Calculated properties

Within HSE06, As_Si near the SiO2/Si3N4 interface (at a depth of 1.1 Å in amorphous SiO2 from interface 2, with 1 N and 3 O nearest neighbors) (remark: one site in one model; this method missed its lab check) is found to have a charge transition level above the a-Si3N4 VBM for +1 → 0, at the fixed geometry of the initial charge state of 3.73 eV, an E_rel (q: +1 → 0, after the vertical transition) of 2.80 eV and a ΔQ (+1/0) of 5.3 amu^½ Å.